| crystal | space group | theory | result |
|---|---|---|---|
| neodymium bismuth oxide (Nd₂BiO₂) | I4/mmm | r²SCAN | formation energy from the elements -2.61 eV per atom |
| strontium cadmium copper oxide (SrCdCu₄O₆) | Pmm2 | r²SCAN | a-axis length 3.964 Å; cell length b 10.74 Å; lattice parameter c 3.531 Å; volumetric mass density 6.076 g cm⁻³; average nearest-neighbor distance 1.967 Å; shortest Cd–X distance (X in the first shell) 2.199 Å |